r2SCAN predicts that Na2CdRhF8 (Cmmm) has an electron effective mass for density of states calculations of 28 mₑ, an electron effective density of states (Nc) at 300 K of 3.7e+21 per cm³, a gap to the next-higher conduction band in the same spin channel of 2.12 eV, a DOS effective mass m*_DOS (holes) of 21 mₑ, a N_v at 300 K of 2.4e+21 per cm³ and a separation of the two highest valence bands in the VBM spin channel of 0.03 eV.
r²SCAN+rVV10 gives BaPb5S6 (C2/m) an electron effective mass for density of states calculations of 0.25 mₑ, an electron effective density of states (Nc) at 300 K of 3.2e+18 per cm³, an energy separation to the next conduction band of 0.67 eV, an effective mass of a hole (m*_h) of 0.40 mₑ, a DOS effective mass m*_DOS (holes) of 0.58 mₑ and a N_v at 300 K of 1.1e+19 per cm³.
r²SCAN+U gives V2CaRb3F9 (P-3m1, No. 164) an electron effective mass for density of states calculations of 0.49 mₑ, an electron effective density of states (Nc) at 300 K of 8.7e+18 per cm³, a gap to the next-higher conduction band in the same spin channel of 0.97 eV, an effective mass of a hole (m*_h) of 39 mₑ and a separation of the two highest valence bands in the VBM spin channel of 0.00 eV.
r²SCAN+U gives UCsCl5 (C2/c, No. 15) an electron effective mass for density of states calculations of 18 mₑ, an electron effective density of states (Nc) at 300 K of 1.9e+21 per cm³, a gap to the next-higher conduction band in the same spin channel of 0.27 eV, a DOS effective mass m*_DOS (holes) of 17 mₑ, a N_v at 300 K of 1.8e+21 per cm³ and a separation of the two highest valence bands in the VBM spin channel of 0.04 eV.